Simulation summary

When orthorhombic antimony telluride [Pnma, orthorhombic] (temperature: 300) is calculated with Boltzmann equation in PET-MAD, on a structure that the potential relaxed and DFT didn't, the MLIP-BTE fraction of phonon thermal conductivity arising from intermode tunneling at 300 K is 15.00 %, the four-phonon scattering rate normalized to the total rate for heat-carrying phonons at 300 K (BTE with MLP force constants) is 8.4 %, the phonon mean free path at 50% cumulative lattice thermal conductivity at 300 K (BTE, machine-learning potential) is 17.5 nm, the lattice thermal conductivity κa at 300 K (Boltzmann transport, ML potential) is 0.68 W/m·K, the bb component of the lattice thermal conductivity tensor at 300 K (BTE with MLIP force constants) is 1.62 W/m·K and the phonon thermal conductivity along the c axis at 300 K from the BTE with an ML potential is 0.29 W/m·K. Experiment gives Sb2Te3 (R-3m) a thermal conductivity of 4 W/(m K) (in the basal plane, bulk, approximate) and a thermal conductivity of 1 W/(m K) (along c, bulk, approximate).
When MgIn2S4 [Fd-3m] (carriers: electrons) is calculated with HSE06 with spin-orbit coupling where it matters, at 300 K, the n-type DOS effective mass md* at the HSE06 level is 0.69 m0.